DFT results

[PBEsol] cubic indium arsenide (F-43m), carbon substituting for indium, charge state +1 (remark: from a small supercell, whose images affect the defect strongly): nearest-neighbor C–As distance (4 As atoms) = 2.11 Å